Simulation summary

Compound, System, Functional, Remark, Result
a 3-atom Ni cluster on bare rutile TiO2(110), "lowest form found, unreacted with the surface", rev-vdW-DF2, the same calculation in r2SCAN+rVV10 missed its lab check; depends on the slab's thickness, binding energy per atom against isolated adatoms (positive if bound) 0.36 eV; energy to detach one atom as an isolated adatom 0.79 eV; energy per atom relative to the bulk metal 1.76 eV
a 4-atom Al cluster on monolayer 1T-SnS2, "lowest form found, unreacted with the surface", HSE06+D3(BJ)//r2SCAN+rVV10, the same calculation in r2SCAN+rVV10 missed its lab check; the intact adatom is only metastable; rests on an intact structure that is metastable against reacting with the surface; the program warned about an electronic state; the flat form isn't level, binding energy per atom against isolated adatoms (positive if bound) 0.71 eV
a 3-atom Mn cluster on Ir(111), "lowest form found, unreacted with the surface", GGA-PBEsol, the same calculation in r2SCAN+rVV10 missed its lab check, binding energy per atom against isolated adatoms (positive if bound) 0.09 eV; energy to detach one atom as an isolated adatom 0.26 eV; binding energy per atom against free atoms (positive if bound) 4.29 eV
2-atom Bi cluster on β-Si3N4(10-10) with 4.5 NH2 and 4.5 NH per nm², "most stable structure located, not reacted with the substrate", GGA-PBEsol, the same calculation in r2SCAN+rVV10 missed its lab check; may include a change of the surface itself, binding energy per atom against isolated adatoms (positive if bound) 1.66 eV; energy to detach one atom as an isolated adatom 3.32 eV; binding energy per atom against free atoms (positive if bound) 1.81 eV
Zn5 adsorbed on single-layer 1T-PtSe2, "most stable structure located, not reacted with the substrate", rev-vdW-DF2, the same calculation in r2SCAN+rVV10 missed its lab check; the flat form isn't level, binding energy per atom against isolated adatoms (positive if bound) 0.23 eV; energy to detach one atom as an isolated adatom 0.44 eV; energy per atom relative to the bulk metal 0.69 eV; binding energy per atom against free atoms (positive if bound) 0.42 eV; energy to split into adsorbed clusters of 3 and 2 atoms 0.62 eV
Nb6 cluster on Rh(111), "most stable structure located, not reacted with the substrate", RPBE, the same calculation in r2SCAN+rVV10 missed its lab check, binding energy per atom against isolated adatoms (positive if bound) -0.25 eV; energy to detach one atom as an isolated adatom -0.18 eV; energy per atom relative to the bulk metal 0.26 eV; binding energy per atom against free atoms (positive if bound) 6.12 eV; energy to split into adsorbed clusters of 4 and 2 atoms 0.03 eV; energy to split into adsorbed clusters of 3 and 3 atoms -0.11 eV
"Sb_4/ZnO(10-10) (wurtzite, bare surface)", "most stable structure located, not reacted with the substrate", r2SCAN+rVV10, this method missed its lab check; the flat form isn't level, binding energy per atom against isolated adatoms (positive if bound) 0.97 eV; energy to detach one atom as an isolated adatom 1.39 eV; binding energy per atom against free atoms (positive if bound) 2.78 eV; energy to split into adsorbed clusters of 2 and 2 atoms 0.76 eV
a 4-atom Bi cluster on bare RuO2(110), "lowest form found, unreacted with the surface", RPBE, the same calculation in r2SCAN+rVV10 missed its lab check; the slab's magnetism may be an artefact, binding energy per atom against isolated adatoms (positive if bound) 0.53 eV; energy to detach one atom as an isolated adatom 0.63 eV; binding energy per atom against free atoms (positive if bound) 2.23 eV; energy to split into adsorbed clusters of 2 and 2 atoms -0.09 eV
a 6-atom Re cluster on bare C54-TiSi2(001), "lowest form found, unreacted with the surface", r2SCAN+rVV10, "this method missed its lab check; rests on an intact structure that is metastable against reacting with the surface; the thin slab distorts; the surface is metastable, as it has a lower form", binding energy per atom against isolated adatoms (positive if bound) 0.81 eV; energy to detach one atom as an isolated adatom 0.51 eV; energy per atom relative to the bulk metal 1.54 eV; binding energy per atom against free atoms (positive if bound) 6.42 eV; energy to split into adsorbed clusters of 4 and 2 atoms 0.42 eV; energy to split into adsorbed clusters of 3 and 3 atoms 1.97 eV
3-atom Ir cluster on Si(100)-(2×1):H with one H on each dimer atom, "lowest-energy configuration found, surface reaction allowed", rev-vdW-DF2, "the same calculation in r2SCAN+rVV10 missed its lab check; an atom lies within the surface; may include a change of the surface itself; it reacts with the surface, and a lower structure may well be missing", binding energy per atom against isolated adatoms (positive if bound) 0.79 eV
3-atom W cluster on the bare RuAl(110) surface, "most stable structure located, not reacted with the substrate", r2SCAN+rVV10, this method missed its lab check; the program warned about an electronic state; the slab's magnetism may be an artefact, binding energy per atom against isolated adatoms (positive if bound) 0.20 eV; energy to detach one atom as an isolated adatom 0.28 eV; energy per atom relative to the bulk metal 1.90 eV; binding energy per atom against free atoms (positive if bound) 6.45 eV
6-atom cobalt cluster supported on α-cristobalite SiO2(101) with Si-H groups at a coverage of 4.9 nm⁻², "most stable structure located, not reacted with the substrate", HSE06+D3(BJ)//r2SCAN+rVV10, the same calculation in r2SCAN+rVV10 missed its lab check; rests on an intact structure that is metastable against reacting with the surface; the program warned about an electronic state, binding energy per atom against isolated adatoms (positive if bound) 1.70 eV; binding energy per atom against free atoms (positive if bound) 1.77 eV; energy to split into adsorbed clusters of 4 and 2 atoms 2.43 eV